Calculated properties

| crystal | system | functional | remark | HR factor, q = +3, starting at the q = +2 geometry | ħΩ (charge +3, +3/+2 configuration coordinate) [meV] | ħΩ (charge +2, +3/+2 configuration coordinate) [meV] |
|---|---|---|---|---|---|---|
| 4H-SiC | H interstitial neighboring a substitutional S impurity at the C site, on the quasi-cubic site of C, net spin 0 μB at charge +3 and 1 μB at charge +2 | HSE06 hybrid DFT | a lower electronic state was found; it has rearranged away from the named sites; one charge is never the lowest (negative U); the pair isn't bound at some charges; one vibration describes it poorly; such values missed their lab check | 19 | 140 | 82 |